Simulation summary

harmonic transition-state theory on RPBE//rev-vdW-DF2 predicts that the splitting of surface-bound Si$_2$H$_6$ into 2 surface-bound SiH$_3$ fragments on ruthenium(0001) with a pre-existing silicon coverage of 11.8 atoms per nm² (surface cell area 1.02 nm²) (remark: the layer has a lower arrangement that the search missed; a lower path, on which other bonds change too, may exist) has a log10 of the reaction probability per collision from the gas (300 °C) of -13.9.
harmonic transition-state theory on RPBE//rev-vdW-DF2 gives the reaction Mo(CH2CHCH2)Cp(CO)2* → Mo(CH2CHCH2)Cp(CO)* + CO* on Mo(110) precovered with 11.4 H per nm² (1.75 nm² cell) (remark: no saddle, as the path falls straight to the products; may be too fast, as any rise to the separated fragments isn't counted) a log10 of the reaction probability per collision from the gas (300 °C, if the layer doesn't block it) of -4.6.